First-principles data

ωB97M-V without VV10//ωB97X-D3(BJ) gives gaseous Al(PH3) (name: (phosphine)aluminium) (remark: not checked against measurements) a mean static electronic polarisability of 15.3 Å^3.
harmonic transition-state theory on RPBE//rev-vdW-DF2 gives the splitting of surface-bound AlH2(N(CH3)3) into surface-bound AlH2 and N(CH3)3 fragments on the (111) face of iridium (remark: a bond is so stretched that an adsorbate may be little more than its pieces) a log₁₀(k_−1/s⁻¹), reverse step, per site with θ = 1 for each reacting adsorbate, T = 300 °C of 8.2.
HSE06 on r2SCAN geometries predicts that an O atom (bonded to 1 In, 2 Ga and 1 Zn; 3.46 Å from the defect) at interstitial H (charge -1; as H on metal; nearest metals In at 1.7 Å, Ga at 2.9 Å, In at 2.9 Å, Ga at 3.4 Å and Ga at 3.5 Å) in amorphous InGaZnO4 with a low mass density of 5.53 g cm⁻³ (remark: such values missed their lab check; a learned potential made the glass; usually not the lowest form at this charge; includes a lasting rearrangement of the glass) has a ¹⁷O quadrupole coupling C_Q (eQV_zz/h) of -2.34 MHz.
r2SCAN+rVV10 gives the reaction Si-O + HCl → Si-Cl + H-O of one molecule with one Si-O bond in a-SiO2 (lowest value found among bonds of this type) (remark: barely checked against measurements; a learned potential made the glass; probably about 0.2 eV too low, to judge by coupled cluster on molecules; a higher saddle may lie on the way) a ΔE‡ (relative to the separated gas molecule and glass) of 0.68 eV.